DFT results

1. Sn on Ga's site with added H near the interface of amorphous SiO2 on amorphous InGaZnO4 (model 2), 2.5 Å into the a-InGaZnO4 from interface 1: DFT-r2SCAN (remark: one site in one model; shallow levels aren't counted; includes a wider rearrangement of the stack) stable defect charge from VBM to CBM of amorphous InGaZnO4 2 e